Simulation summary

With PBEsol, we obtain for Fe at the Cd position (Fe_Cd) in CdCN₂ (space group R3̄m, No. 166) (1 out of 13) a total spin magnetic moment of the cell of 4 μ_B and a largest atomic spin magnetic moment of 3.412 μ_B.